{"compound": "PtNi5", "space_group": "Pmmm", "system": "-1% uniaxial strain along [001]", "method": "PET-OMat-S (machine-learned potential)", "energy relative to the unstrained cell [meV/atom]": 0.800, "uniaxial stress, positive in tension [GPa]": -2.277}